Task: estimate the transition-state theory on r²SCAN+rVV10 (no better than guessing on published processes) result for the initial uptake of tricarbonyl(trimethylenemethane)ruthenium with no inhibitor on disordered RuO2 layer on Ru(0001), with 3.8 OH per nm² (a model of ruthenium's native oxide) versus amorphous SiO2 with 4.1 OH per nm² (precursor at 10 Pa) (remark: this method missed its lab check on sticking probabilities; first steps on ideal surfaces, not a film's selectivity; one patch of a glass that a learned potential made; the reference surface relaxed to a lower form; the slab has a lower form; this approach missed its lab check on selectivity; uptake on oxidised Ru may be too low).
Answer: log10 of the uptake rate on oxidised Ru over that on SiO2 (150 °C) 2.9